AsKPdS4 (I4/mcm, tetragonal) was studied in r2SCAN+rVV10, where its energy above hull equals 29 meV/atom, its cohesive energy equals 3.53 eV/atom and its density equals 3.09 g/cm³.